compound	symmetry	method	bulk modulus [GPa]
Ag3Cu2PdSn2	Pm, no. 6	PET-MAD-S 1.6 (machine-learned potential)	93